| crystal | symmetry | theory | result |
|---|---|---|---|
| TiV6Mo2 | C2/m | r2SCAN | C46 -8.4 GPa |
| tetragonal AgO | - | r2SCAN | me* in the ab plane 3.3 m₀; me*[001] 0.39 m₀ |
| NH4Fe(SO4)2·2H2O | P1 | HSE06 | theoretical smallest direct band-gap energy Eg,dir 3.57 eV |
| Cs3PO3S | P21/m | r2SCAN | n-type DOS effective mass 0.44 m₀; conduction band effective density of states Nc at 300 K 7.3e+18 cm^-3; energy offset of the second conduction band from the first 0.42 eV; effective mass (holes) 11 m₀; hole density-of-states effective mass 8.4 m₀; effective valence band density of states (300 K) 6.1e+20 cm^-3 |